Calculated properties

MgZn3Se3Te (space group Amm2, no. 38) (biaxially strained by -3% in the (001) plane) was studied in r²SCAN, where its longest center-to-vertex distance in the Mg coordination polyhedron equals 2.578 Å and its ε_⊥ (normal to the (001) plane) equals 3.502 %.

Within r²SCAN, Nb8NiRu3 (space group C2/m) is found to have a calculated density of 9.321 g/cm³, an avg. NN distance r_NN of 2.736 Å, a lattice parameter along the a axis of 9.075 Å, a cell length b of 9.038 Å, a c-axis length of 5.304 Å and an angle between the a and c axes of the conventional cell of 115.2 deg.

Within MACE-MPA-0 (machine-learned potential), VNi2Si2 (space group I4/mmm) (remark: without LO-TO splitting) is found to have a highest phonon wavenumber at q = 0 (without LO–TO splitting) of 522 cm-1.

ScTiMn4 (space group F-43m, no. 216) was studied in PBEsol+DMFT, where its largest long-lived d-shell local moment in the paramagnetic state equals 0.591 μB, its instantaneous d-shell moment (maximum over sites) equals 2.103 μB and its quasiparticle mass enhancement equals 1.629.